Computed values

LAK run on SrMgIn₃ (I4̄m2), after r2SCAN structural relaxation finished: resistivity–mean free path product for transport along a, constant-λ approximation = 20.5 ×10⁻¹⁶ Ω m², resistivity–mean free path product for transport along c, constant-λ approximation = 51.0 ×10⁻¹⁶ Ω m², resistivity-mean free path product ρλ in the constant-λ approximation (from the orientationally averaged conductivity) = 25.6 ×10⁻¹⁶ Ω m²
TASK run on O vacancy with added F near the interface of SiO2 on the polar faces of 4H-SiC, 0.9 Å from interface 1 on the amorphous SiO₂ side, Si-face (0001) 4H-SiC/SiO₂ interface (remark: one site in one model; the passivant doesn't stay bonded at the defect; the same calculation in HSE06 missed its lab check) finished: ε(+1/-1) − E_VBM, 4H-SiC = 2.66 eV, ε(0/-1) − E_VBM, 4H-SiC = 2.77 eV
PBEsol run on a single Zn adatom on monolayer MoS2 (remark: the same calculation in r2SCAN+rVV10 missed its lab check on barriers) finished: Ed (hopping, easiest direction) = 0.036 eV
HSE06 on r²SCAN+rVV10 geometries run on isolated slab with 6 metal-atom layers built from bulk ferroelectric Pca21 HfO₂ in the (001) orientation, polar axis c, with 2 × (OH⁻ added on the positive face and H⁺ added on the negative face) per 26 Å² cell, faces named by its polarization as cut (remark: not checked against measurements; the film left that phase as it relaxed, and what it became depends on the search; rough, as the bare film leaves this phase) finished: formation energy per pair of surface charges from the clean film and H₂O (negative when energetically favoured) = -1.849 eV
ωB97M-V/SMD//B3LYP-D4 run on the aqueous cleavage of the Si-O bond of Si(OSiH3)F2-OSiH3 (a cluster model of SiO2) by H2F3⁻, 3 further explicit waters, etchant at 1 mol/L, associative path (remark: this method missed its lab check; in ωB97M-V/SMD it lies below a neighboring minimum, so is no barrier from that side) finished: TS3 free energy referenced to the free reactants (H transfer, 25 °C) = -3.5 kJ mol⁻¹
r2SCAN run on InGaZnO₄ in the amorphous phase, Zn atom (bonded to 4 O; to 5 O without the defect; 2.32 Å from the defect) at an O vacancy (charge +2; the missing O was bonded to 1 Ga and 3 Zn; nearest metals Zn at 2.1 Å, Zn at 2.1 Å, Ga at 2.1 Å, Zn at 2.3 Å and Ga at 3.1 Å) (remark: such values missed their lab check; a learned potential made the glass) finished: ⁶⁷Zn NQCC (C_Q) = -31.0 MHz, EFG asymmetry parameter η = 0.84
r2SCAN run on amorphous 1:1:4 indium-gallium-zinc oxide, Ga atom (bonded to 4 O; 3.08 Å from the defect) at an O vacancy (charge +2; the missing O was bonded to 1 Ga and 3 Zn; nearest metals Zn at 2.2 Å, Zn at 2.4 Å, Ga at 2.4 Å, Zn at 2.6 Å and Ga at 3.1 Å) (remark: not checked against measurements; a learned potential made the glass; without the cell's charged background, about 0.2 eV higher per unit of positive charge; with the core hole its sign may differ) finished: initial-state contribution to the Ga 1s binding energy shift from the average over Ga atoms in the defect-free film = 0.36 eV, initial-state contribution to the Ga 1s binding energy shift, referenced to the same atom with no defect present = 0.03 eV
harmonic transition-state theory on RPBE//rev-vdW-DF2 run on CH₂NH* → CH₂* + NH* on Ru(101̄1) finished: base-10 logarithm of the forward reaction rate constant in s⁻¹ at 200 °C = 1.4, base-10 logarithm of the forward reaction rate constant in s⁻¹ at 300 °C = 3.6, base-10 logarithm of the forward reaction rate constant in s⁻¹ at 400 °C = 5.1, base-10 logarithm of the per-site reverse rate constant in s⁻¹ at 300 °C and unit coverages = -3.7, log10 of the reaction probability per incident gas molecule at 300 °C = -1.6